Q: What does HSE06 give for tetragonal La<sub>2</sub>Pd<sub>2</sub>In [P4/mbm]?
A: The density of states within about 0.2 eV of the Fermi level is 0.401 states/eV per atom.